DFT results

HISS+SOC run on tetragonal InGaAlTe4 (I-4) (remark: doubtful: it includes the strain energy of another functional's geometry) finished: In2AlTe4–Ga2AlTe4 mixing energy (I-42m endmembers as reference) = -9.287 meV/atom